Calculated properties

1. AuPb3 on GaAs(001): r²SCAN with HSE06 band edges (remark: this method failed its lab check) electron barrier height 0.87 eV, hole barrier height 0.36 eV
2. NiSb on GaAs(001): r²SCAN with HSE06 band edges (remark: this method failed a lab check: a barrier's change between two contacts on one III–V crystal; this method failed a lab check: a barrier's change between two nitrides or other such compounds on Si or Ge) electron barrier height 0.87 eV, hole barrier height 0.36 eV
3. Cmcm LaRh(010) on R-3m Ba2NF(10-14): r²SCAN+rVV10 with HSE06 band edges (remark: this method failed a lab check: a barrier's change between two metals on one substrate) electron barrier height 0.11 eV, hole barrier height 1.73 eV
4. Si$_{0.9}$Dy$_{0.1}$O$_{1.19}$N$_{0.51}$/4H-SiC: r²SCAN with hybrid band edges (remark: a learned potential made the glass; this method failed a lab check: barrier for electrons; 4f levels left out) conduction-edge offset (Si$_{0.9}$Dy$_{0.1}$O$_{1.19}$N$_{0.51}$ relative to 4H-SiC) 2.105 eV
5. cubic LaB$_6$(111)/trigonal SnS$_2$(0001) stack: r²SCAN+rVV10 with HSE06 band edges (remark: this method failed a lab check: a barrier's change between two metals on one substrate) electron barrier height 0.22 eV, hole barrier height 2.07 eV
6. Ir(111) on ZrO2(001) (baddeleyite structure): r²SCAN+rVV10 with HSE06 band edges electron barrier height 1.82 eV
7. β′-NbRu(110)/monoclinic B$_4$C(010) stack: r²SCAN+rVV10 with HSE06 band edges (remark: this method failed a lab check: a barrier's change between two metals on one substrate) electron barrier height 2.24 eV, hole barrier height 1.55 eV
8. Lu3Si5 on Si(111), with segregated B: r²SCAN with HSE06 band edges (remark: this method failed its lab check) electron barrier height 0.12 eV, hole barrier height 1.00 eV
9. amorphous Ba0.5Si0.5O1.29N0.14 on GaN: r²SCAN with hybrid band edges (remark: a learned potential made the glass; this method failed a lab check: barrier for electrons) conduction-edge offset (Ba$_{0.5}$Si$_{0.5}$O$_{1.29}$N$_{0.14}$ relative to GaN) 2.433 eV
10. Pnma TiSi(001) on P42/mnm TiO2(110): r²SCAN+rVV10 with HSE06 band edges (remark: this method failed a lab check: a barrier's change between two metals on one substrate) electron barrier height 0.40 eV, hole barrier height 2.97 eV
11. fcc Th(110)/zinc-blende ZnTe(110) stack: r²SCAN+rVV10 with HSE06 band edges (remark: this method failed a lab check: a barrier's change between two metals on one substrate) electron barrier height 0.98 eV, hole barrier height 1.05 eV
12. Sc–ZnTe(001) interface: r²SCAN with HSE06 band edges (remark: this method failed a lab check: a barrier's change between two contacts on one III–V crystal; this method failed a lab check: a barrier's change between two nitrides or other such compounds on Si or Ge) electron barrier height 0.75 eV, hole barrier height 1.21 eV
13. palladium contact on GaAs, Pd(001)/GaAs(001), with aluminum on the gallium site at the interface, 1.56×10¹⁴ cm⁻²: HSE06 (remark: an idealized interface; the same calculation in r2SCAN failed its lab check on Si and Ge) n-type Schottky barrier height 0.79 eV, p-type Schottky barrier height 0.56 eV
14. HfNi$_2$Ga–Ga$_2$AsP(110) interface: r²SCAN with HSE06 band edges (remark: this method failed its lab check) electron barrier height 0.99 eV, hole barrier height 0.82 eV
15. Sc3CoC4 on AlAs(001): r²SCAN with HSE06 band edges (remark: this method failed its lab check) electron barrier height 0.60 eV, hole barrier height 1.39 eV
16. Sc$_3$RuC$_4$–Si(111) interface: r²SCAN with HSE06 band edges (remark: this method failed its lab check) electron barrier height 0.54 eV, hole barrier height 0.58 eV
17. TiB$_2$–β-Ga$_2$O$_3$(100) interface: r²SCAN with HSE06 band edges (remark: this method failed its lab check) electron barrier height 0.18 eV, hole barrier height 4.01 eV
18. monoclinic NbTe$_2$(20$\bar{1}$)/SiC(110) [F$\bar{4}$3m] stack: r²SCAN+rVV10 with HSE06 band edges (remark: this method failed a lab check: a barrier's change between two metals on one substrate) electron barrier height 0.50 eV, hole barrier height 1.72 eV
19. cubic ZrRu(100)/tetragonal RuIn$_3$(100) stack: r²SCAN+rVV10 with HSE06 band edges (remark: this method failed a lab check: a barrier's change between two metals on one substrate) electron barrier height 0.35 eV, hole barrier height 0.21 eV
20. hexagonal Be(0001)/trigonal Ge$_2$Sb$_2$Te$_5$(0001) stack: r²SCAN+rVV10 with HSE06 band edges (remark: this method failed a lab check: a barrier's change between two metals on one substrate) electron barrier height 0.22 eV, hole barrier height 0.11 eV
21. Fm-3m ScSb(100) on Pnnm RuSb2(101): r²SCAN+rVV10 with HSE06 band edges (remark: this method failed a lab check: a barrier's change between two metals on one substrate) electron barrier height 0.15 eV, hole barrier height 0.37 eV
22. rhombohedral Ni$_3$Se$_2$(10$\bar{1}$1)/cubic Ar(100) stack: r²SCAN+rVV10 with HSE06 band edges (remark: this method failed a lab check: a barrier's change between two metals on one substrate) electron barrier height 3.87 eV, hole barrier height 6.54 eV
23. La$_{0.6}$Mg$_{0.4}$O$_{0.79}$N$_{0.34}$/GaN: r²SCAN with hybrid band edges (remark: a learned potential made the glass; this method failed a lab check: barrier for electrons) conduction-edge offset (La$_{0.6}$Mg$_{0.4}$O$_{0.79}$N$_{0.34}$ relative to GaN) 0.649 eV
24. amorphous B0.5Si0.5O0.39N0.91 on GaN: r²SCAN with hybrid band edges (remark: a learned potential made the glass; this method failed a lab check: barrier for electrons) conduction-edge offset (B$_{0.5}$Si$_{0.5}$O$_{0.39}$N$_{0.91}$ relative to GaN) 3.279 eV
25. TiPt3 on ZnSe(001): r²SCAN with HSE06 band edges (remark: this method failed its lab check) electron barrier height 1.24 eV, hole barrier height 1.05 eV
26. Fd-3m YRh2(100) on Pbca HfO2(010): r²SCAN+rVV10 with HSE06 band edges (remark: this method failed a lab check: a barrier's change between two metals on one substrate) electron barrier height 2.10 eV, hole barrier height 3.91 eV
27. Sc-for-Ni substitution at the NiSi/Si interface, NiSi(001) ∥ Si(001), 1.12×10¹⁴ cm⁻²: HSE06 (remark: another sort of site lies lower; a nearly equal site gives another shift; an idealized interface; the same calculation in r2SCAN failed its lab check) n-type Schottky barrier height 0.62 eV, p-type Schottky barrier height 0.53 eV
28. Im-3m W(100) on I-42d SiO2(001): r²SCAN+rVV10 with HSE06 band edges (remark: this method failed a lab check: a barrier's change between two metals on one substrate) electron barrier height 2.92 eV, hole barrier height 4.91 eV [measured: W on SiO2 (amorphous): Schottky barrier for electrons = 3.6 eV (film, 300 K, photoelectric threshold, metal into oxide, internal photoemission)]
29. RuGa–4H-SiC(000$\bar{1}$) interface: r²SCAN with HSE06 band edges (remark: this method failed its lab check) electron barrier height 1.27 eV, hole barrier height 1.87 eV
30. ZrSi$_2$–CdS(000$\bar{1}$) interface: r²SCAN with HSE06 band edges (remark: this method failed a lab check: a barrier's change between two contacts on one III–V crystal; this method failed a lab check: a barrier's change between two nitrides or other such compounds on Si or Ge) electron barrier height 0.13 eV, hole barrier height 2.03 eV
31. monoclinic Pt$_5$Se$_4$(001)/tetragonal InGaSb$_2$(100) [zincblende (110)] stack: r²SCAN+rVV10 with HSE06 band edges (remark: this method failed a lab check: a barrier's change between two metals on one substrate) electron barrier height 0.17 eV, hole barrier height -0.06 eV
32. tetragonal Zr$_5$Te$_4$(110)/hexagonal AlN(10$\bar{1}$0) stack: r²SCAN+rVV10 with HSE06 band edges (remark: this method failed a lab check: a barrier's change between two metals on one substrate) electron barrier height 2.58 eV, hole barrier height 3.06 eV